Fe2TeS6 in P42/mnm, No. 136 by rSCAN → electronic DOS in a window of about ±0.4 eV centered on the Fermi energy 0.441 states/eV per atom, spin polarization ratio near the Fermi energy 10.84 %, maximum site-projected spin moment 2.750 Bohr magnetons
MgNi2Ga in P42/mmc, No. 131 by SOGGA → electronic DOS in a window of about ±0.4 eV centered on the Fermi energy 0.532 states/eV per atom
FePd2 in Pnma, No. 62 by GGA-PBEsol → electronic DOS in a window of about ±0.4 eV centered on the Fermi energy 0.870 states/eV per atom, spin polarization ratio near the Fermi energy -57.35 %, maximum site-projected spin moment 3.096 Bohr magnetons
VCo4Ga3 in Cmmm, No. 65, ordered Cmmm structure with 33% unlike-atom pairs by r2SCAN+rVV10 → electronic DOS in a window of about ±0.4 eV centered on the Fermi energy 0.420 states/eV per atom, spin polarization ratio near the Fermi energy 38.27 %, maximum site-projected spin moment 0.813 Bohr magnetons
Cr3Te2Se2 in C2/m, No. 12, AFM, alternating (010) planes by OFR2 → electronic DOS in a window of about ±0.4 eV centered on the Fermi energy 0.379 states/eV per atom, maximum site-projected spin moment 3.355 Bohr magnetons
Au3Zn8 in C2/m, No. 12 by r²SCAN → electronic DOS in a window of about ±0.4 eV centered on the Fermi energy 0.206 states/eV per atom
SrPtPb in P213, -1.5% biaxial strain in the (001) plane by r²SCAN → electronic DOS in a window of about ±0.4 eV centered on the Fermi energy 0.478 states/eV per atom, E_strain 3.010 meV per atom, average in-plane stress (tensile positive) -1.037 GPa
In5Zn in Pmma, No. 51, fixed Mg5Zn cell by optPBE-vdW → electronic DOS in a window of about ±0.4 eV centered on the Fermi energy 0.453 states/eV per atom
Pd2AuTl in Fm-3m, No. 225 by GGA-PBEsol → electronic DOS in a window of about ±0.4 eV centered on the Fermi energy 0.408 states/eV per atom
MoMnAs in P4/nmm, No. 129, -3% [100] uniaxial strain by r²SCAN → electronic DOS in a window of about ±0.4 eV centered on the Fermi energy 0.558 states/eV per atom, maximum site-projected spin moment 3.557 Bohr magnetons
HfV2Ta6C6 in Immm, No. 71, (010)-plane biaxial strain: -3.6% by r²SCAN (remark: doubtful: the average over energy may be far from the value at the Fermi level itself, and can even change the other way) → electronic DOS in a window of about ±0.4 eV centered on the Fermi energy 0.413 states/eV per atom
Zr4GaB in P4/mcc, at 2.5 GPa by r²SCAN → electronic DOS in a window of about ±0.4 eV centered on the Fermi energy 0.963 states/eV per atom
CdCu7O8 in P3m1, No. 156, (0001)-plane biaxial strain: -1.5% by GGA-PBEsol → electronic DOS in a window of about ±0.4 eV centered on the Fermi energy 0.993 states/eV per atom, E_strain 2.301 meV per atom, average in-plane stress (tensile positive) -2.106 GPa
Hf2TiPd2Ni2Sb4 in Pm, No. 6, pressurized to 16 GPa by r2SCAN-L → electronic DOS in a window of about ±0.4 eV centered on the Fermi energy 0.365 states/eV per atom
BaCuMnTe3 in P21/m, No. 11, fixed BaCuMnSe3 cell by SOGGA → electronic DOS in a window of about ±0.4 eV centered on the Fermi energy 0.619 states/eV per atom, spin polarization ratio near the Fermi energy -50.83 %, maximum site-projected spin moment 1.966 Bohr magnetons
Hf3NiCo2 in P-3m1 by r²SCAN → electronic DOS in a window of about ±0.4 eV centered on the Fermi energy 0.632 states/eV per atom, spin polarization ratio near the Fermi energy 12.34 %, maximum site-projected spin moment 1.309 Bohr magnetons
Ti2NbMoS8 in Pmm2, +2% uniaxial strain along [100], other dimensions held by mBEEF → electronic DOS in a window of about ±0.4 eV centered on the Fermi energy 0.343 states/eV per atom
Mg2Pt4AlGa3 in C2, No. 5 by LDA → electronic DOS in a window of about ±0.4 eV centered on the Fermi energy 0.356 states/eV per atom
TaSn3Se6Te2 in P-6m2, No. 187 by rev-vdW-DF2 → electronic DOS in a window of about ±0.4 eV centered on the Fermi energy 0.521 states/eV per atom
Sc4Ru3Pd in P4/mmm, No. 123 by HSE → electronic DOS in a window of about ±0.4 eV centered on the Fermi energy 0.378 states/eV per atom
Ni2In-type Mn2Sn in P63/mmc, No. 194, ferromagnetic order by GGA-PBEsol → electronic DOS in a window of about ±0.4 eV centered on the Fermi energy 0.843 states/eV per atom, spin polarization ratio near the Fermi energy -29.80 %, maximum site-projected spin moment 2.952 Bohr magnetons
Ti2TaMoGeSi in Pm, +1.2% shear strain between [001] and [010] by vdW-DF-cx → electronic DOS in a window of about ±0.4 eV centered on the Fermi energy 0.703 states/eV per atom
CoNiAlSi2 in Cm, No. 8 by HSE12s → electronic DOS in a window of about ±0.4 eV centered on the Fermi energy 0.181 states/eV per atom
Y6Rh2Al5ZnGe4 in Amm2, No. 38 by GGA-PBEsol → electronic DOS in a window of about ±0.4 eV centered on the Fermi energy 0.307 states/eV per atom